Computed values

Crystal; Space group; Theory; r2SCAN Reuss-averaged bulk modulus at room temperature [GPa]; observed
Ba24Zr3RuO31S; P4mm, No. 99; r2SCAN, Reuss's bound at 300 K; 71.1; -
Sr8NiFe6RhO24; Pm-3m; r2SCAN, Reuss's bound at 300 K; 152.1; -
calcium magnesium oxide CaMg15O16; Cmmm, No. 65; r2SCAN, Reuss's bound at 300 K; 152.3; -
InSi18As6; P-31m, No. 162; r2SCAN, Reuss's bound at 300 K; 23.5; -
Nb-Mn-Co compound NbMnCo2; Fm-3m, No. 225; r2SCAN, Reuss's bound at 300 K; 181.3; -
KF; Fm-3m; r2SCAN, Reuss's bound at 300 K; 30.8; bulk modulus 31.8 GPa (cubic, single crystal, 295 K, derived from single-crystal elastic constants)
niobium nitride Nb3N5; Cmcm, No. 63; r2SCAN, Reuss's bound at 300 K; 223.7; -
Mn3TiN4; P4/mmm; r2SCAN, Reuss's bound at 300 K; 184.4; -